Computed values

Q: What does DFT-r2SCAN give for SrSnTe2 in Pmn21?
A: The shear modulus is 19 GPa and the tensile modulus is 48 GPa.

Q: What does DFT-r2SCAN give for Cs3Ta2As4O12Cl in P-1?
A: The mass per unit volume is 4.86 g cm⁻³, the E_compound − E_competing phases is 6 meV per atom and the cohesive energy is 5.05 eV atom⁻¹.

Task: estimate the r2SCAN+rVV10 result for KSc2AsS2 in P-3m1.
Answer: net magnetization 0.00 μB per atom

Q: What does r2SCAN with independent particles and HSE06's gap, at 589 nm give for K7La5H2O10 in C2/m (gap: HSE06, wavelength: 589, thickness: 500)?
A: The refractive index at 589 nm (for photon energies below the direct gap) is 1.84 and the optical birefringence at λ = 589 nm (provided ħω is below the direct bandgap) is 0.084.

Task: estimate the DFT-r2SCAN result for ordered Mg0.5Zn0.5O in R-3m.
Answer: mass per unit volume 5.31 g cm⁻³, E_compound − E_competing phases 50 meV per atom and cohesive energy 4.47 eV atom⁻¹

Task: estimate the r2SCAN+rVV10 result for Mg4CdTeSe4 in Imm2.
Answer: enthalpy of formation -1.23 eV atom⁻¹

Q: What does DFT-HSE06 give for Ac2O2Te in I4/mmm?
A: The calculated min. direct gap is 3.08 eV and the calculated E_g^SOC is 2.64 eV.

Task: estimate the DFT-r2SCAN result for CoNi6N in R-3.
Answer: B_0 208 GPa

Q: What does DFT-PBEsol give for TiTaSi2 in P21/m?
A: The mass per unit volume is 8.04 g cm⁻³, the E_compound − E_competing phases is 55 meV per atom and the electronic DOS g(E_F) is 0.52 per eV per atom.

Q: What does r2SCAN+rVV10 give for α-gallium(III) oxide in R-3c?
A: The mass per unit volume is 6.50 g cm⁻³, the E_compound − E_competing phases is 6 meV per atom and the cohesive energy is 5.06 eV atom⁻¹.
In the lab, it shows a density of 6.48 g/cm³ (α, 293 K). In the lab, Ga2O3 (β, monoclinic, C2/m) shows a cohesive energy of 4.9031 eV per atom (0 K).

Q: What does r2SCAN+rVV10 give for dibismuth trimolybdenum dodecaoxide in P-4?
A: The mass per unit volume is 6.19 g cm⁻³, the E_compound − E_competing phases is 43 meV per atom and the cohesive energy is 5.25 eV atom⁻¹.
In the lab, Bi2Mo3O12 (tetragonal) shows a density of 6.07 g/cm³ (298 K).

Q: What does DFT-r2SCAN give for the (211) surface of FeIr8 in I4/mmm?
A: The work function φ is 4.98 eV.